DFT results

Crystal, Space group, System, Method, Remark, Result, measured
Z phase (CrNbN), -, "Ti_Cr center, 1/8 substitution", DFT (PBE), -, D(E) averaged from about 0.4 eV below to about 0.4 eV above EF 0.423 states/eV per atom, -
BiFe2AlO6, R3, "neutral Fe interstitial, 40-atom cell", DFT (PBE), "doubtful: the moment doesn't fit the electron count, so bands are partly filled on this k-mesh", total spin magnetic moment of the cell 2.426 μ_B; maximum site-projected spin moment 3.717 μ_B, -
Mg₃Sb₂P₄, P-43m, "V_Mg× center, 36-atom host supercell", r2SCAN meta-GGA, -, average outward displacement of the defect's nearest neighbors 0.392 angstrom; maximum host-atom displacement 0.921 angstrom, -
MgZnO2, P4/mmm, "(110) surface, 8.6 Å film", DFT (PBEsol), doubtful: it includes the strain energy of another functional's geometry, specific surface energy 0.92 J/m2, -
α-SnSe, Pnma, -, DFT-LDA, doubtful: it includes the strain energy of another functional's geometry, enthalpy of formation -0.38 eV/atom, formation enthalpy -88.7 kJ/mol (298.15 K)
VHfO₄(100) slab, P2₁, 4.8 Å slab, DFT (PBEsol), -, net spin moment 0.17 μ_B/atom, -
NbMo3Se8, Pmm2, "neutral Se vacancy (site 3 of 4), 24-atom cell, from the pure elements", vdW-DF2, doubtful: it includes the strain energy of another functional's geometry, formation enthalpy 1.99 eV, -
InAgSe₂(11-20) slab, P3m1, 8.6 Å slab, DFT-LDA, -, ionization energy 5.62 eV, -
InAg(100) slab, C2/m, 12.2 Å slab, vdW-DF-C09, -, vacuum work function 3.99 eV, -
C, R-3m, "freestanding sheet, 5-layer", DFT (PBE), -, vacuum work function 4.34 eV, "C (graphene): work function 4.5 eV (monolayer, neutral graphene)"
AlIn₂P₂As, P3m1, -, PBE0@PBE, -, computed lowest direct bandgap 2.171 eV, -
PtPdCu2, C2/m, "(010) surface, 8.2 Å film", DFT (PBE), -, D(E) averaged from about 0.2 eV below to about 0.2 eV above EF 0.805 states/eV per atom, -
B4 ZnO(10-10) slab, -, 5.6 Å slab, DFT (PBE), -, computed lowest direct bandgap 1.605 eV, bulk ZnO (P63mc): band gap 3.2 eV (bulk)
YScInN3, P3m1, "(11-20) surface, 10.1 Å film", revPBE, -, computed energy gap 1.07 eV, -
stishovite (SiO₂), -, "(100) face, 8.5 Å slab", HSE06@PBE, -, conduction band minimum below the vacuum level 3.50 eV, SiO2 (amorphous): electron affinity 0.9 eV (298 K)
TiGe₃O₈, Cmmm, "N_O center (site 2 of 3), 1/16 substitution", DFT (PBEsol), -, lattice parameter along the a axis 6.337 angstrom; b 6.364 angstrom; lattice parameter c 5.846 angstrom; average distance from the dopant site to its 3 nearest neighbors 1.941 angstrom; volumetric strain based on volume per atom 0.825 %, -
Zn₄MgS₂O₃, Cm, -, DFT (PBEsol), -, shear modulus (VRH average) 35.50 GPa; Hill Young's modulus EH 95.71 GPa; largest normal-mode wavenumber at the simulation cell's Brillouin-zone center 532.8 cm-1; formation energy referenced to the Imm2 phases of MgZn₄O₅ and MgZn₄S₅ 45.20 meV atom⁻¹; Poisson's ratio (Hill) 0.348; vL (polycrystal) 5.772 km s⁻¹, -
Ge₂SiC, Pmm2, -, GFN1-xTB (tight binding), doubtful: the cell's symmetry or starting geometry may have kept it from a lower structure, D(E) averaged from about 0.4 eV below to about 0.4 eV above EF 0.238 states/eV per atom, -
In₂CaO₄, I4₁/amd, "Ag_Ca center, 1/4 substitution", DFT (PBEsol), -, ΔE_sub 6.90 eV, -
W2S3Se, P-3m1, "neutral Se-on-S antisite (site 2 of 3), 36-atom cell", r²SCAN+D3(BJ), -, average outward displacement of the defect's nearest neighbors 0.038 angstrom; maximum host-atom displacement 0.044 angstrom, -
PdNi7Ge4Si4, Pm, "Pb substituting for Ge (next to 6 Ni and 2 Si), 25% Pb", r2SCAN meta-GGA, -, D(E) averaged from about 0.4 eV below to about 0.4 eV above EF 0.320 states/eV per atom, -
InSc₄N₅(010) slab, Immm, 4.6 Å slab, DFT (PBE), -, specific surface energy 1.00 J/m2, -
chalcopyrite CuInSe2, I-42d, -, DFT (PBEsol), -, enthalpy of formation -0.41 eV/atom, "formation enthalpy -200 kJ/mol, or -0.52 eV/atom"
Nb₄C₂PS, P-6m2, -, DFT (PBE), -, lattice parameter along the a axis 3.303 angstrom; lattice parameter c 11.64 angstrom; D_calc 6.928 g/cm³; mean nearest-neighbour distance 2.312 angstrom; separation of the closest pair of atoms 2.203 angstrom, -
Nb, Im-3m, "Mo_Nb center, 1/32 substitution", DFT (PBE), -, ΔE_sub -0.22 eV, -
LiBSe2, P3m1, -, DFT (PBE), doubtful: the gap is so narrow that the bands may be crossed or inverted, computed energy gap 0.09 eV, -
MnSeO3, Pnma, "(100) surface, 12.0 Å film", DFT-LDA, not the ground state; doubtful: it includes the strain energy of another functional's geometry, specific surface energy 0.71 J/m2, -
NbTiO₄(100) slab, I-4m2, 5.9 Å slab, DFT (PBEsol), -, D(E) averaged from about 0.2 eV below to about 0.2 eV above EF 0.350 states/eV per atom; spin polarisation near the Fermi level 11.77 %; maximum site-projected spin moment 0.056 μ_B, -
rutile TiO₂(100) slab, P4₂/mnm, 4.6 Å slab, rSCAN, doubtful: it includes the strain energy of another functional's geometry, specific surface energy 0.87 J/m2, "TiO2 (rutile, P42/mnm): mean surface energy 2.2 J/m² (surface enthalpy)"
TiH₂, -, "slab model of the (111) surface, t ≈ 10 Å, outermost H atoms replaced with F", DFT (PBE), -, separation of the outermost nuclei along the surface normal 10.22 angstrom; shortest interatomic distance between a substituted site and the remainder of the film 2.164 angstrom, -
OsMg₂H₆(111) slab, Fm-3m, 11.5 Å slab, DFT (PBEsol), -, ionization energy 5.18 eV, -
CdB₂ZrO₆, R-3, "Ge_B center, 1/8 substitution", DFT (PBE), -, lattice parameter along the a axis 5.025 angstrom; lattice parameter c 15.95 angstrom; average distance from the dopant site to its 3 nearest neighbors 1.810 angstrom; volumetric strain based on volume per atom 2.418 %, -